transition-state theory on r2SCAN+rVV10 run on OH-terminated amorphous HfO2 (6.7 OH nm⁻²), HfCl4 adsorbed on a full inhibitor layer of HCOOH (bound by HCOOH + OH* → CHO2* + H2O; 6.7 per nm²), 1.19 nm² cell, gas at 10 Pa (remark: not checked against measurements; one patch of a glass that a learned potential made; with estimated vibrations) finished: log10(equilibrium coverage) of the molecularly adsorbed species at 250 °C, as a fraction of sites and with reactions neglected = -3.2
r2SCAN+rVV10 run on clean TiN(100) surface, reaction Ru(cymene)(chd) → Ru(chd)* + cymene* (Ru(cymene)(chd) = (1,3-cyclohexadiene)(p-cymene)ruthenium) at a full inhibitor layer of aniline (bound by aniline → C6H6N* + ½ H2; 4.5 per nm²), 1.78 nm² cell (remark: not checked against measurements; a surface atom is drawn up, over an unknown barrier; from a constrained structure, not a true saddle; its electronic state is in doubt) finished: ETS − E(separated reactants) = 5.05 eV, transition-state energy relative to the adsorbed state = 5.68 eV, inhibitor-induced shift in transition-state energy (inhibited minus uninhibited surface, each at its best site) = 5.23 eV